Task: estimate the HSE06 result for H at an interstitial site in Ga7AlAs8 (F-43m) (atomically ordered alloy).
Answer: shortest H–As bond length, q = +1 1.53 angstrom and shortest H–Al bond length, q = -1 1.71 angstrom